Compound & Space group & System & Theory & Remark & ΔE_sub [eV] \\
\hline
TaIr5Al4 & P4/mmm, tetragonal & Ti substitutional on Ta, on 1 of 4 sublattice sites & DFT-HSE06 & doubtful & -0.15 \\
Y5Ge2O12 & C2/m, monoclinic & S substitutional on O (site 3 of 4), on 1 of 24 sublattice sites & DFT-PBEsol & - & 1.57 \\
Hf2Zr2WC5 & R3m & Mo substituting for Hf (site 2 of 2), 1 in 6 & r²SCAN+SOC & doubtful: it includes the strain energy of another functional's geometry & 2.26 \\
BaFeNiP2 & Imm2, orthorhombic & Eu substitutional on Ba, on 1 of 6 sublattice sites & DFT-HSE06 & doubtful: it includes the strain energy of another functional's geometry & 0.21 \\
Sc4Zn & I4/mmm, tetragonal & Cd substitutional on Zn, on 1 of 5 sublattice sites & vdW-DF-cx & doubtful: it includes the strain energy of another functional's geometry & 0.27 \\
ThIrAl & P31m, trigonal & Ni substitutional on Ir (next to 3 Al and 6 Th), on 1 of 9 sublattice sites & DFT (LDA) & doubtful: it includes the strain energy of another functional's geometry & 1.06 \\
In7As5Sb2 & Cm, monoclinic & S substitutional on As (site 1 of 5), on 1 of 15 sublattice sites & DFT-PBEsol & doubtful & -0.28 \\
Cu11In9 & P2/m, monoclinic & Pb substitutional on In (site 1 of 5), on 1 of 18 sublattice sites & MACE-MPA-0 (machine-learned potential) & - & 0.67 \\
Y6ScInN8 & P2/m, monoclinic & P substitutional on N (site 3 of 4), on 1 of 16 sublattice sites & DFT-HSE06 & - & 1.77 \\
Sb2Te3 & Fdd2, orthorhombic & Sn substitutional on Sb, on 1 of 12 sublattice sites & DFT-r2SCAN & doubtful: the cells may differ in a second way, such as a distortion that only some of them made, so their differences needn't come from the stated change & -0.24 \\
Co2ZrSi2 & I4/mmm & Cd substituting for Zr, 1 in 5 & DFT (LDA) & doubtful: it includes the strain energy of another functional's geometry & 3.69 \\
In5AlP3Sb3 & Cm & Sn substituting for Sb (next to 4 In), 1 in 9 & r²SCAN+D3(BJ) & doubtful & 0.92 \\
TlSnGaF6 & P3 & Ag substituting for Sn, 1 in 6 & DFT-PBEsol & - & 3.16 \\
Ba2CuSi2O7 & P-421m, tetragonal & S substitutional on O (site 1 of 3), on 1 of 28 sublattice sites & MACE-MPA-0 (machine-learned potential) & - & 4.18 \\
WMoS2Se2 & P-6m2 & V substituting for W (next to 6 S), 1 in 6 & vdW-DF-C09 & doubtful: it includes the strain energy of another functional's geometry & -0.43 \\
RhCo5Ni4 & P1, triclinic & Pd substitutional on Ni (site 2 of 4), on 1 of 12 sublattice sites & PET-OMat-S (machine-learned potential) & - & 0.26 \\
In2Ga5P2As5 & P1, triclinic & Al substitutional on In (next to 4 As), on 1 of 4 sublattice sites & vdW-DF & doubtful: it includes the strain energy of another functional's geometry & -0.87 \\
YSc4InN6 & P3m1, trigonal & Ti substitutional on Sc (site 3 of 4), on 1 of 12 sublattice sites & DFT-r2SCAN & - & 0.65 \\
Sn2Ge2STe3 & R3m, rhombohedral & Sb substitutional on Sn (3-fold site), on 1 of 8 sublattice sites & DFT-r2SCAN & - & 1.29 \\
BaSc2Te4 & Cmcm, orthorhombic & Pb substitutional on Sc, on 1 of 8 sublattice sites & vdW-DF3-opt2 & doubtful: it includes the strain energy of another functional's geometry & 2.90 \\
CaPt2O4 & P42/mmc, tetragonal & Pb substitutional on Pt, on 1 of 8 sublattice sites & SevenNet-l3i5 (machine-learned potential) & - & 0.00 \\
NiAs-type SnCu & P63/mmc, hexagonal & Pd substitutional on Sn, on 1 of 16 sublattice sites & PET-OMat-S (machine-learned potential) & - & 0.18 \\
Y2CoIn8 & Cmmm & Hf substituting for Y, 1 in 6 & AM05 & doubtful: it includes the strain energy of another functional's geometry & 1.52 \\
WCoNi2 & I4/mmm & Cu substituting for Ni, 1 in 18 & DFT-PBEsol & - & 0.58 \\